With r2SCAN+rVV10, we obtain for IrV2O7 [#2] a highest magnetic moment on any atom of 0.43 μ_B, a saturation magnetic polarisation Js of 0.07 T, an absolute value of the spin polarization at EF of 99 % and a min(E_non-FM) − EFM of 11 meV per magnetic atom.
With DFT-r2SCAN, we obtain for SrCrTiO6 [#2] a crystal density of 3.87 g/cm3, an energy above the convex hull of competing phases of 50 meV atom⁻¹ and an E_coh of 5.76 eV atom⁻¹.
Calculations on Sr2AlIrS5 [#156] with DFT-r2SCAN yield a V/N of 22.4 Å^3/atom.
With DFT-r2SCAN, we obtain for the Ti2MoFe6(110) surface [#141] a surface energy γ of 2.74 J/m^2.
With DFT-r2SCAN, we obtain for Zr2Ta2Mn3 [#191] a shear modulus μ of 83 GPa and a modulus of elasticity in tension of 204 GPa.
With DFT-r2SCAN, we obtain for SrIn2GeO6 [#45] a computed direct gap Eg^dir of 2.54 eV.
With DFT-r2SCAN, we obtain for LiLuScTaO6 [#7] a ΔHf of -3.40 eV atom⁻¹.
Calculations on PbGeTe2 [R3m] (no spin) with r2SCAN+rVV10 yield a computed direct gap Eg^dir of 0.81 eV.
With DFT-r2SCAN, we obtain for Sr2MnN3 [Cmcm] a V/N of 16.2 Å^3/atom.
Calculations on Mn4AlSnGe [#129] with DFT-r2SCAN yield a total magnetic moment per atom of 0.00 μB/atom.
Calculations on Hf3Mn4Ni9 [#164] with DFT-r2SCAN yield a ΔHf of -0.28 eV atom⁻¹.
With r2SCAN+rVV10, we obtain for CsFeSe2 [#15] a crystal density of 4.53 g/cm3, an energy above the convex hull of competing phases of -60 meV atom⁻¹ and an E_coh of 3.75 eV atom⁻¹.